Calculated properties

| Compound | Symmetry | Theory | Atomic volume [Å3/atom] |
|---|---|---|---|
| K2MoO3(SO4) | Cc, no. 9 | r2SCAN | 16.4 |